Task: estimate the GGA-PBEsol result for Ti₂ZrHfSe₈ (C222) (-2.25% biaxial strain in the (010) plane, other dimensions held).
Answer: energy relative to the unstrained cell 18.51 meV/atom and mean in-plane stress, positive in tension -5.779 GPa

Task: estimate the GGA-PBEsol result for SnSiO₄ (P321).
Answer: mean electron effective mass 0.49 m_e

As measured, Pb0.5Sr0.5TiO3 (alloy) has an optical gap of 3.55 eV (film).
Task: estimate the r²SCAN result for Ti₂PbSrO₆ (P4/mmm) (-3% uniaxial strain along [001], other dimensions held).
Answer: calculated band gap 2.28 eV

Task: estimate the GGA-PBEsol result for PbLi₂GeSe₄ (I4̄).
Answer: density 4.629 g/cm³, mean distance to the nearest neighbour 2.499 Å, lattice constant a 6.027 Å, lattice constant c 12.04 Å and mean distance from the Li site to its 4 nearest neighbours 2.604 Å